Calculated properties

Calculations on Mg_Ru at the (111) CTB in elemental ruthenium [Fm-3m] with PBEsol on r²SCAN geometries (remark: not checked against measurements; the reference site may not be converged) yield a segregation energy at the site closest to the fault plane (negative = bound) of 0.164 eV and an E_seg at the most stable site near the fault, negative for binding of -0.117 eV.
Calculations on H occupying an interstitial site at a (0001) extrinsic fault in gallium mononitride [P6_3mc] (charge state +1) with HSE06 on r²SCAN geometries (remark: not checked against measurements) yield a ΔE_seg (most stable site in or adjacent to the polar fault vs. the side where the guest is lower in energy, < 0 if bound) of -0.008 eV.
With r²SCAN, we obtain for O on Si's site at the single Shockley stacking fault (4,2) on (0001) in SiC [P63mc] (6H polytype, Zhdanov numbers counted towards the Si face, charge 0) (remark: not checked against measurements) a segregation energy at the site closest to the fault plane (negative = bound) of 0.024 eV and an E_seg at the most stable site near the fault, negative for binding of -0.002 eV.
With RPBE on r²SCAN geometries, we obtain for Ta_Cu at the (111) CTB in copper [Fm-3m] (remark: not checked against measurements) a segregation energy at the site closest to the fault plane (negative = bound) of 0.044 eV and an E_seg at the most stable site near the fault, negative for binding of -0.008 eV.
Calculations on C_Sb at the (111) CTB in gallium(III) antimonide [F-43m] (rotational twin, charge state -1) with PBEsol on r²SCAN geometries (remark: not checked against measurements) yield a dopant segregation energy at the site closest to the fault plane, taken from the side of the polar fault with the lower dopant energy, negative values meaning segregation is favored of 0.050 eV and a dopant segregation energy at the most favorable site near the fault, taken from the side of the polar fault with the lower dopant energy, negative values meaning segregation is favored of 0.003 eV.
Calculations on one tantalum atom substituting for nickel in the uppermost plane of the nickel-terminated (100) face of delta-Ni2Si (b < a < c setting) with r²SCAN+rVV10 on rescaled rev-vdW-DF2 geometries (remark: the same calculation in rev-vdW-DF2 missed its lab check on pure metals; run without spin, though it may be magnetic; reference state: run without spin, though it may be magnetic) yield an impurity segregation energy, E(this site) − E(same site type 4.4 Å deep) of 0.32 eV.
With r²SCAN, we obtain for Ga on Al's site at the antiphase boundary on (110) in AlAs [F-43m] (after sliding sideways from the ideal structure, charge 0) (remark: not checked against measurements) a segregation energy at the site closest to the fault plane (negative = bound) of -0.387 eV.
Calculations on As_Ga at the ESF on the (111) plane in gallium monoarsenide [F-43m] (charge state 0) with PBEsol on rescaled r²SCAN geometries (VASP) (remark: not checked against measurements) yield a segregation energy at the site closest to the fault plane (negative = bound) of -0.111 eV and an E_seg at the most stable site near the fault, negative for binding of -0.111 eV.
Calculations on interstitial hydrogen atom at an I₁-type stacking fault on (0001) in zinc monoxide [P6_3mc] (charge state +1) with HSE06 on r²SCAN geometries (remark: not checked against measurements) yield a minimum segregation energy over sites in the planar fault, for the side of the polar fault on which the defect has the lower energy, negative if bound to the fault of -0.021 eV.
Calculations on Sb on W's site at the top of the slip by 1/2[1-11] on (110) in W [Im-3m] with RPBE on r²SCAN geometries (remark: not checked against measurements) yield a segregation energy at the site closest to the fault plane (negative = bound) of -1.084 eV.
Calculations on Mo substituting for one Si atom at a depth of 1.5 Å in Si-terminated IrSi(011) (b < a < c setting) with BEEF-vdW on rescaled rev-vdW-DF2 geometries (remark: the same calculation in rev-vdW-DF2 missed its lab check on pure metals; a whole plane shifted sideways, so it may depend on the slab's size; reference state: a whole plane shifted sideways, so it may depend on the slab's size) yield an impurity segregation energy, E(this site) − E(same site type 4.5 Å deep) of -0.09 eV.
Calculations on Pd replacing Nb at the peak of the γ-surface path for a 1/2[1-11] displacement on (110) in columbium [Im-3m] with PBEsol on r²SCAN geometries (remark: not checked against measurements) yield a segregation energy at the site closest to the fault plane (negative = bound) of 0.202 eV and an E_seg at the most stable site near the fault, negative for binding of 0.064 eV.
With BEEF-vdW on rescaled rev-vdW-DF2 geometries, we obtain for one platinum atom incorporated on the cobalt sublattice of CoSi at 0.9 Å below the Co/Si-terminated (100) face (remark: the same calculation in rev-vdW-DF2 missed its lab check on pure metals) an impurity segregation energy, E(this site) − E(same site type 4.3 Å deep) of -0.73 eV.
With HSE06 on r²SCAN geometries, we obtain for Sn replacing N at the I_1 fault, (0001) plane, in indium mononitride [P6_3mc] (charge state -1) (remark: not checked against measurements) a dopant segregation energy at the site closest to the fault plane, taken from the side of the polar fault with the lower dopant energy, negative values meaning segregation is favored of -0.117 eV.
Calculations on a single O-for-Cu substitution 1.0 Å under the terminating Al plane of θ-CuAl2(001) (optimized geometry has O off its nominal site) with r²SCAN+rVV10 on rescaled rev-vdW-DF2 geometries (remark: the same calculation in rev-vdW-DF2 missed its lab check on pure metals; reference state: metastable, as the impurity lies lower away from the site) yield an impurity segregation energy, E(this site) − E(same site type 3.5 Å deep) of -1.40 eV.
Calculations on Ni substituting for Rh at the (110) antiphase boundary in rhodium aluminide [Pm-3m] (fault vector 1/2[1-11], slid laterally off the ideal configuration) with PBEsol on r²SCAN geometries (remark: not checked against measurements) yield a segregation energy at the site closest to the fault plane (negative = bound) of -0.429 eV.
With r²SCAN+rVV10 on rescaled rev-vdW-DF2 geometries, we obtain for a single W-for-Sc substitution in the terminating Sc plane of ScSi(010) (axes c < a < b) (remark: the same calculation in rev-vdW-DF2 missed its lab check on pure metals; reference state: run without spin, though it may be magnetic) an impurity segregation energy, E(this site) − E(same site type 4.8 Å deep) of 0.49 eV.
With RPBE on r²SCAN geometries, we obtain for Pb substituting for Pt at an intrinsic stacking fault (ISF) on (111) in platinum [Fm-3m] (remark: not checked against measurements) a segregation energy at the site closest to the fault plane (negative = bound) of -0.238 eV.
With r²SCAN+rVV10 on rescaled rev-vdW-DF2 geometries, we obtain for substitutional Nb at the Ni site 0.7 Å below the Si-terminated NiSi2(111) surface (remark: the same calculation in rev-vdW-DF2 missed its lab check on pure metals; reference state: a whole plane shifted sideways, so it may depend on the slab's size) an impurity segregation energy, E(this site) − E(same site type 3.8 Å deep) of -1.30 eV.
Calculations on Cu substituting for Al at the (112) antiphase boundary in ruthenium monoaluminide [Pm-3m] (fault vector 1/2[11-1], slid laterally off the ideal configuration) with PBEsol on r²SCAN geometries (remark: not checked against measurements) yield a segregation energy at the site closest to the fault plane (negative = bound) of -0.755 eV.
With PBEsol on r²SCAN geometries, we obtain for Ga replacing Ir at the peak of the γ-surface path for a 1/6[11-2] displacement on (111) in iridium [Fm-3m] (remark: not checked against measurements) a segregation energy at the site closest to the fault plane (negative = bound) of -0.196 eV.
Calculations on substitutional Si on the Al site at a superlattice intrinsic stacking fault on the (111) plane in scandium trialuminide [Pm-3m] (fault vector 1/3[-1-12]) with RPBE on r²SCAN geometries (remark: not checked against measurements) yield a segregation energy at the site closest to the fault plane (negative = bound) of -0.136 eV.
With r²SCAN, we obtain for In substituting for Zn at an intrinsic stacking fault (ISF) on (111) in zinc telluride [F-43m] (charge state +1) (remark: not checked against measurements) a dopant segregation energy at the site closest to the fault plane, taken from the side of the polar fault with the lower dopant energy, negative values meaning segregation is favored of -0.012 eV.
With HSE06 on r²SCAN geometries, we obtain for Bi on As's site at the coherent twin boundary on (111) in InAs [F-43m] (a rotation twin, charge 0) (remark: not checked against measurements) a segregation energy at the site closest to the fault plane (negative = bound) of -0.007 eV.
With r²SCAN, we obtain for interstitial B at the coherent twin boundary on (111) in Rh [Fm-3m] (remark: not checked against measurements) a minimum segregation energy over the fault sites (E_seg < 0 when bound) of 0.205 eV and an E_seg at the most stable site near the fault, negative for binding of 0.032 eV.
With rev-vdW-DF2, we obtain for substitutional Sb at the Nb site 1.2 Å below the Si-terminated NbSi2(10-12) surface (optimized geometry has Sb off its nominal site) (remark: this method missed its lab check on pure metals; reference state: metastable, as a structure with a displaced host atom lies lower) an impurity segregation energy, E(this site) − E(same site type 4.1 Å deep) of -3.17 eV.
With r²SCAN (VASP), we obtain for Cd_Al at the (111) CTB in aluminium [Fm-3m] (remark: not checked against measurements) a segregation energy at the site closest to the fault plane (negative = bound) of -0.027 eV.
Calculations on copper interstitial at a coherent twin boundary (CTB) lying on (111) in germanium [Fd-3m] (charge state +1) with HSE06 on r²SCAN geometries (VASP) (remark: not checked against measurements) yield a minimum segregation energy over the fault sites (E_seg < 0 when bound) of -0.056 eV.
With r²SCAN (VASP), we obtain for interstitial nitrogen at an intrinsic stacking fault on the (111) plane of gold [Fm-3m] (remark: not checked against measurements) a minimum segregation energy over the fault sites (E_seg < 0 when bound) of -0.048 eV.
With PBEsol on rescaled r²SCAN geometries (VASP), we obtain for C on Si's site at the extrinsic stacking fault on (111) in Si [Fd-3m] (charge 0) (remark: not checked against measurements) a segregation energy at the site closest to the fault plane (negative = bound) of 0.019 eV and an E_seg at the most stable site near the fault, negative for binding of 0.000 eV.
With HSE06 on r²SCAN geometries (VASP), we obtain for As substituting for Sb at an intrinsic stacking fault (ISF) on (111) in indium monoantimonide [F-43m] (charge state 0) (remark: not checked against measurements) a segregation energy at the site closest to the fault plane (negative = bound) of 0.009 eV and an E_seg at the most stable site near the fault, negative for binding of 0.006 eV.
Calculations on substitutional Ag solute on the Ti site at the (0001) deformation fault (I2) in titanium [P6_3/mmc] with PBEsol on r²SCAN geometries (remark: not checked against measurements) yield a segregation energy at the site closest to the fault plane (negative = bound) of -0.217 eV.